DFT results

Lu5Pb3 in P63/mcm | DFT-r2SCAN | bulk modulus B0: 69 GPa
Mg2Hg2CdSe5 in I-4m2 | r2SCAN+rVV10 | bulk modulus B0: 52 GPa